[r²SCAN + Boltzmann transport with a constant mean free path] Rh6Sn5B2 [P-62m], r2SCAN structure (remark: this method missed its lab check; the bands' parts of the mean Hall coefficient nearly cancel, so unequal scattering could change even its sign): weak-field ordinary Hall coefficient at 295 K with the magnetic field along the a axis = 3.08 ×10⁻¹⁰ m³/C, 295 K low-field ordinary Hall coefficient (B along c, electrons negative, holes positive) = -2.02 ×10⁻¹⁰ m³/C, orientation-averaged normal Hall coefficient at 295 K (low field, negative for n-type conduction) = 1.38 ×10⁻¹⁰ m³/C
[LAK + Boltzmann transport with a constant relaxation time] Li2PtIn [F-43m], r2SCAN structure (remark: the same calculation in r2SCAN missed its lab check on Hall coefficients for a constant mean free path; the mean Hall coefficient's sign depends on the scattering that is assumed): low-field Hall coefficient R_0 at T = 295 K = 0.822 ×10⁻¹⁰ m³/C
[LAK + Boltzmann transport with a constant mean free path] YRu2P2 [I4/mmm], r2SCAN-relaxed structure (remark: the same calculation in r2SCAN missed its lab check): weak-field ordinary Hall coefficient at 295 K with the magnetic field along the a axis = 4.96 ×10⁻¹⁰ m³/C, 295 K low-field ordinary Hall coefficient (B along c, electrons negative, holes positive) = 2.72 ×10⁻¹⁰ m³/C, orientation-averaged normal Hall coefficient at 295 K (low field, negative for n-type conduction) = 4.21 ×10⁻¹⁰ m³/C
[r²SCAN+SOC + Boltzmann transport with a constant relaxation time] ZrCuSiP [P4/nmm], r2SCAN-relaxed structure (remark: the same calculation in r2SCAN missed its lab check on Hall coefficients for a constant mean free path; a component's sign depends on the scattering that is assumed; so anisotropic that a polycrystal's value can lie far from the mean): weak-field ordinary Hall coefficient at 295 K with the magnetic field along the a axis = -8.60 ×10⁻¹⁰ m³/C, 295 K low-field ordinary Hall coefficient (B along c, electrons negative, holes positive) = 3.67 ×10⁻¹⁰ m³/C, orientation-averaged normal Hall coefficient at 295 K (low field, negative for n-type conduction) = -4.51 ×10⁻¹⁰ m³/C
[PBEsol + Boltzmann transport with a constant relaxation time] C49 ZrSi2, relaxed using the r2SCAN functional, c the shortest axis and b the longest (remark: the same calculation in r2SCAN missed its lab check on Hall coefficients for a constant mean free path; a component's sign depends on the scattering that is assumed; so anisotropic that a polycrystal's value can lie far from the mean): weak-field ordinary Hall coefficient at 295 K with the magnetic field along the a axis = -14.9 ×10⁻¹⁰ m³/C, weak-field ordinary Hall coefficient at 295 K with the magnetic field along the b axis = -1.77 ×10⁻¹⁰ m³/C, 295 K low-field ordinary Hall coefficient (B along c, electrons negative, holes positive) = -18.0 ×10⁻¹⁰ m³/C, orientation-averaged normal Hall coefficient at 295 K (low field, negative for n-type conduction) = -11.6 ×10⁻¹⁰ m³/C
[PBEsol + Boltzmann transport with a constant relaxation time] Pt13In9 [C2/m], relaxed using the r2SCAN functional, b the shortest axis and a the longest (remark: the same calculation in r2SCAN missed its lab check on Hall coefficients for a constant mean free path; the mean Hall coefficient's sign depends on the scattering that is assumed): orientation-averaged normal Hall coefficient at 295 K (low field, negative for n-type conduction) = 0.691 ×10⁻¹⁰ m³/C
[r²SCAN + Boltzmann transport with a constant mean free path] HfPdGe [P21/m], at the r2SCAN equilibrium geometry, lattice constants ordered b < a < c (remark: this method missed its lab check; so anisotropic that a polycrystal's value can lie far from the mean): orientation-averaged normal Hall coefficient at 295 K (low field, negative for n-type conduction) = 9.93 ×10⁻¹⁰ m³/C
[HSE06 + Boltzmann transport with a constant relaxation time] Hf3Ni4Ge4 [Immm], r2SCAN structure, axes a < b < c (remark: the same calculation in r2SCAN missed its lab check on Hall coefficients for a constant mean free path; so anisotropic that a polycrystal's value can lie far from the mean): weak-field ordinary Hall coefficient at 295 K with the magnetic field along the a axis = 33.6 ×10⁻¹⁰ m³/C, weak-field ordinary Hall coefficient at 295 K with the magnetic field along the b axis = 0.369 ×10⁻¹⁰ m³/C, 295 K low-field ordinary Hall coefficient (B along c, electrons negative, holes positive) = 43.9 ×10⁻¹⁰ m³/C, orientation-averaged normal Hall coefficient at 295 K (low field, negative for n-type conduction) = 25.9 ×10⁻¹⁰ m³/C
[LAK + Boltzmann transport with a constant mean free path] Hf5Sn4 [P63/mcm], r2SCAN-relaxed structure (remark: the same calculation in r2SCAN missed its lab check; so anisotropic that a polycrystal's value can lie far from the mean): weak-field ordinary Hall coefficient at 295 K with the magnetic field along the a axis = 3.87 ×10⁻¹⁰ m³/C, 295 K low-field ordinary Hall coefficient (B along c, electrons negative, holes positive) = 0.001 ×10⁻¹⁰ m³/C, orientation-averaged normal Hall coefficient at 295 K (low field, negative for n-type conduction) = 2.58 ×10⁻¹⁰ m³/C
[LAK + Boltzmann transport with a constant relaxation time] SrTl2 [P63/mmc], r2SCAN structure (remark: the same calculation in r2SCAN missed its lab check on Hall coefficients for a constant mean free path): weak-field ordinary Hall coefficient at 295 K with the magnetic field along the a axis = -31.1 ×10⁻¹⁰ m³/C, 295 K low-field ordinary Hall coefficient (B along c, electrons negative, holes positive) = -23.3 ×10⁻¹⁰ m³/C, orientation-averaged normal Hall coefficient at 295 K (low field, negative for n-type conduction) = -28.5 ×10⁻¹⁰ m³/C
[LAK + Boltzmann transport with a constant relaxation time] Pt3Ge [I4/mcm], r2SCAN-relaxed structure (remark: the same calculation in r2SCAN missed its lab check on Hall coefficients for a constant mean free path; the lattice has imaginary phonons at 295 K in one or more functionals): weak-field ordinary Hall coefficient at 295 K with the magnetic field along the a axis = 3.80 ×10⁻¹⁰ m³/C, 295 K low-field ordinary Hall coefficient (B along c, electrons negative, holes positive) = -40.8 ×10⁻¹⁰ m³/C, orientation-averaged normal Hall coefficient at 295 K (low field, negative for n-type conduction) = -11.1 ×10⁻¹⁰ m³/C
[r²SCAN+SOC + Boltzmann transport with a constant mean free path] B2 SrCd, r2SCAN-relaxed structure (remark: the same calculation in r2SCAN missed its lab check): low-field Hall coefficient R_0 at T = 295 K = 0.656 ×10⁻¹⁰ m³/C
[LAK + Boltzmann transport with a constant relaxation time] L12 Ni3Sn [Pm-3m], r2SCAN structure (remark: the same calculation in r2SCAN missed its lab check on Hall coefficients for a constant mean free path; the mean Hall coefficient's sign depends on the scattering that is assumed): low-field Hall coefficient R_0 at T = 295 K = -10.8 ×10⁻¹⁰ m³/C
[PBEsol + Boltzmann transport with a constant mean free path] β-Mo2N, r2SCAN-relaxed structure (remark: the same calculation in r2SCAN missed its lab check; the lattice has imaginary phonons at 295 K in one or more functionals): weak-field ordinary Hall coefficient at 295 K with the magnetic field along the a axis = -1.57 ×10⁻¹⁰ m³/C, 295 K low-field ordinary Hall coefficient (B along c, electrons negative, holes positive) = -1.72 ×10⁻¹⁰ m³/C, orientation-averaged normal Hall coefficient at 295 K (low field, negative for n-type conduction) = -1.62 ×10⁻¹⁰ m³/C
[r²SCAN+SOC + Boltzmann transport with a constant mean free path] B2 RhGa [Pm-3m], r2SCAN structure (remark: the same calculation in r2SCAN missed its lab check; the mean Hall coefficient's sign depends on the scattering that is assumed): low-field Hall coefficient R_0 at T = 295 K = -2.21 ×10⁻¹⁰ m³/C
[LAK + Boltzmann transport with a constant relaxation time] Ni2Ge [Pnma], r2SCAN structure, axes b < a < c (remark: the same calculation in r2SCAN missed its lab check on Hall coefficients for a constant mean free path; the mean Hall coefficient's sign depends on the scattering that is assumed): weak-field ordinary Hall coefficient at 295 K with the magnetic field along the a axis = 0.833 ×10⁻¹⁰ m³/C, weak-field ordinary Hall coefficient at 295 K with the magnetic field along the b axis = -2.67 ×10⁻¹⁰ m³/C, 295 K low-field ordinary Hall coefficient (B along c, electrons negative, holes positive) = 2.84 ×10⁻¹⁰ m³/C, orientation-averaged normal Hall coefficient at 295 K (low field, negative for n-type conduction) = 0.333 ×10⁻¹⁰ m³/C